r2SCAN meta-GGA run on beta-Ga2O3 [C2/m, no. 12], point defect Hg(Ga), charge -1, on the Ga site with 6 O at 1.94 to 2.07 Å finished: Bader charge of Ga (one atom 3.3 Å from the defect's centre, the lower in value of 2 sorts there) = 1.90 e, Bader charge of Ga (mean over 2 atoms 3.3 Å from the defect's centre, the higher in value of 2 sorts there) = 2.00 e, Bader charge of Ga (one atom 3.4 Å from the defect's centre) = 1.91 e